| Compound | System | Functional | Remark | Result |
|---|---|---|---|---|
| (CH₃)₂NNH₂(ads) → CH₃N(CH₂)NH₂(ads) + H(ads) on acetylacetonate-covered Mo(110) (2.3 ligands/nm²) | 1.75 nm² cell, acac: acetylacetonate | RPBE//rev-vdW-DF2 | the layer has a lower arrangement that the search missed; any barrier to entering the layer is left out | energy of the transition state relative to the gas-phase reactant 1.22 eV |
| WCl₆* → WCl₅* + Cl* on the Si-terminated tetragonal WSi₂(112) surface with 3.2 N(CH₃)₂/nm² preadsorbed | A = 1.24 nm² | r2SCAN+rVV10//rev-vdW-DF2 | the same calculation in rev-vdW-DF2 missed its lab check on clean surfaces' barriers; any barrier to entering the layer is left out | energy of the transition state relative to the gas-phase reactant -2.60 eV |
| the reaction RhCl(PF3)2* → RhCl(PF3)* + PF3* on Rh(111) precovered with 11.4 Al per nm² | 1.57 nm² cell | RPBE//rev-vdW-DF2 | the surface itself rearranges; counts from the reactant's rearranged layer; the top may be too high, as its layer is in a higher form than the reactant's; the search may have missed a lower arrangement of the layer | energy of the transition state relative to the gas-phase reactant -2.17 eV |
| formation of SiCl₃* and H* from SiHCl₃* on the Co/Si-terminated CoSi(100) slab at an initial coverage of 13.7 Si* per nm² | A = 1.17 nm² | RPBE//rev-vdW-DF2 | - | energy of the transition state relative to the gas-phase reactant 1.26 eV |
| reaction Hf(CH3O)(MeCp)2(CH3)* → Hf(CH3O)(MeCp)2* + CH3* on Hf/N-terminated HfN(100) | - | RPBE//rev-vdW-DF2 | DFT didn't follow the whole path | energy of the transition state relative to the gas-phase reactant 1.26 eV |
| Si₂Cl₆* → 2 SiCl₃* on F-precovered, Si-terminated TaSi₂(10-12) (15.7 F nm⁻²) | A = 1.53 nm² | RPBE//rev-vdW-DF2 | the layer has a lower arrangement that the search missed; the barrier may be far too high, as the path may not begin at the reactant's lowest pose; the surface itself rearranges; counts from the reactant's rearranged layer; the top may be too high, as its layer is in a higher form than the reactant's; the search may have missed a lower arrangement of the layer; may include a further rebuilding of the surface; further bonds break past the saddle | energy of the transition state relative to the gas-phase reactant 5.62 eV; energy of the transition state less that on the clean surface, both relative to the gas 3.96 eV |
| HCl dissociation (HCl* → Cl* + H*) on RuAl(100), Al terminated, at a Cl precoverage of 5.6 per nm² | A = 1.07 nm² | optB88-vdW//rev-vdW-DF2 | the same calculation in rev-vdW-DF2 missed its lab check on clean surfaces' barriers; the search may have missed a lower arrangement of the layer; any barrier to entering the layer is left out | energy of the transition state relative to the gas-phase reactant -0.38 eV |
| reaction Ti(C6H6)2* → Ti(cyclo[CCHCHCHCHCH])(C6H6)* + H* on Si-terminated C54-TiSi2(111) precovered with 5.5 I per nm² | A = 1.82 nm² | r2SCAN+rVV10//rev-vdW-DF2 | the same calculation in rev-vdW-DF2 missed its lab check on clean surfaces' barriers; the barrier may be too low, as DFT didn't follow the whole path; any barrier to entering the layer is left out | energy of the transition state relative to the gas-phase reactant -0.53 eV |